Q: What does r2SCAN give for S on O's site in HfZrO4 (Pc) (on the O site with 2 Hf + 1 Zr neighbours at a mean 2.11 Å, net spin 0 μB at charge +4 and 1 μB at charge +3, in a metastable form at charge +4) (remark: it has rearranged away from the named sites; one charge is never the lowest (negative U); the host also self-traps holes; such energies were too low in their lab check)?
A: The vertical photoionisation energy for hole release from charge state +4 is 2.74 eV.

Q: What does DD-r2SCAN give for Ir on In's site in bixbyite In2O3 (Ia-3) (on the In site with 6 O neighbours at a mean 2.18 Å, net spin 3 μB at charge +3 and 2 μB at charge +2) (remark: the host also self-traps holes; such values missed their lab check)?
A: The vertical photoionisation energy for hole release from charge state +3 is 1.46 eV.

Task: estimate the r2SCAN result for the O_i-W_In associate in IGZO (InGaZnO4) (P2/m, monoclinic) (with its cations ordered, on the In site with 6 O neighbours at a mean 2.19 Å, net spin 0 μB at charge +1 and 1 μB at charge 0, in a metastable form at charge +1) (remark: one charge would lose its carrier to a band; such energies were too low in their lab check).
Answer: vertical optical transition energy for electron ionization at q = 0 0.74 eV and vertical optical emission energy, defect to valence band, charge 0 before capture 1.05 eV

Task: estimate the r2SCAN result for P_O in beta-gallium(III) oxide (on the O site with 4 Ga neighbours at a mean 2.01 Å, net spin 1 μB at charge +4 and 0 μB at charge +3) (remark: it has rearranged away from the named sites; one charge is never the lowest (negative U); the same atoms are lower as another defect; an unsure charge correction; the host also self-traps holes; such energies were too low in their lab check).
Answer: vertical photoionisation energy for hole release from charge state +4 2.52 eV

Q: What does HSE06 give for the V_N-Ge_Al associate in aluminum nitride (AlN) (net spin 1 μB at charge -1 and 0 μB at charge -2, in a metastable form at charge -2) (remark: one charge is never the lowest (negative U); such energies were too low in their lab check)?
A: The vertical optical transition energy for electron ionization at q = -2 is 1.36 eV and the vertical optical emission energy, defect to valence band, charge -2 before capture is 4.23 eV.

Q: What does DD-r2SCAN give for the V_O-V_O associate in monoclinic hafnia (P2_1/c, monoclinic) (on the O site with 4 Hf neighbours at a mean 2.20 Å and the O site with 4 Hf neighbours at a mean 2.20 Å, net spin 0 μB at charge -2 and 1 μB at charge -3) (remark: the spin is unsure; a lower electronic state was found; such values missed their lab check)?
A: The vertical optical transition energy for electron ionization at q = -3 is 1.05 eV.

Q: What does HISS give for N_B in hexagonal boron nitride (net spin 0 μB at charge 0 and 1 μB at charge -1) (remark: a lower electronic state was found; the same atoms are lower as another defect; such values missed their lab check)?
A: The vertical optical transition energy for electron ionization at q = -1 is 3.32 eV and the vertical optical emission energy, defect to valence band, charge -1 before capture is 2.94 eV.

Task: estimate the DD-r2SCAN result for Au_Ti in tetragonal STO (I4/mcm, tetragonal) (net spin 1 μB at charge -2 and 0 μB at charge -3) (remark: one charge is never the lowest (negative U); depends on the cell's size; may include a distortion of the host itself; such values missed their lab check).
Answer: vertical optical transition energy for electron ionization at q = -3 2.79 eV and vertical optical emission energy, defect to valence band, charge -3 before capture 0.96 eV

Task: estimate the r2SCAN result for V_Sn in rutile tin dioxide (P4_2/mnm, tetragonal) (net spin 2 μB at charge -2 and 1 μB at charge -3) (remark: one charge is never the lowest (negative U); such energies were too low in their lab check).
Answer: vertical optical transition energy for electron ionization at q = -3 0.91 eV and vertical optical emission energy, defect to valence band, charge -3 before capture 0.87 eV

Q: What does HSE06 give for V_O in quartz-type germania (net spin 0 μB at charge +2 and 1 μB at charge +1) (remark: one charge is never the lowest (negative U); such energies were too low in their lab check)?
A: The vertical optical transition energy for electron ionization at q = +1 is 4.58 eV and the vertical optical emission energy, defect to valence band, charge +1 before capture is 1.00 eV.

Q: What does r2SCAN give for the C_i-Sc_Si associate in 4H-silicon carbide (P6_3mc, hexagonal) (on the quasi-cubic site of Si, net spin 0 μB at charge -1 and 1 μB at charge -2) (remark: such energies were too low in their lab check)?
A: The vertical optical transition energy for electron ionization at q = -2 is 0.72 eV and the vertical optical emission energy, defect to valence band, charge -2 before capture is 1.88 eV.

Q: What does HISS give for the Sb_Si-C_Si associate in silicon (Si) (net spin 1 μB at charge 0 and 0 μB at charge -1) (remark: such values missed their lab check)?
A: The vertical optical transition energy for electron ionization at q = -1 is 0.25 eV and the vertical optical emission energy, defect to valence band, charge -1 before capture is 1.17 eV.